DFT results

r2SCAN gives tetragonal Cu4CdZnSn2S8 in P-42m a κL along the highest-κ direction at 300 K (r2SCAN, BTE) of 7.42 W/m-K.